Simulation summary

crystal	symmetry	theory	atomic volume [Å³ per atom]
rhombohedral ordered Mg0.75Zn0.25O	No. 166	SevenNet-0 (machine-learned potential)	9.8
cubic ordered Sn0.125Ge0.875	No. 215	CHGNet 0.3.0 (machine-learned potential)	25.4